{"compound": "monoclinic CoFeS4", "space_group": "P2/m", "method": "r2SCAN meta-GGA", "remark": "metallic, and in good metals electrons carry most of the heat", "Pugh's ductility index (B/G)": 1.37, "longitudinal sound velocity [km s⁻¹]": 7.41, "speed of sound (transverse waves) [km s⁻¹]": 4.51, "average acoustic velocity [km s⁻¹]": 4.98, "Debye temperature [K]": 616, "glass limit of κ_lat [W m⁻¹ K⁻¹]": 1.6}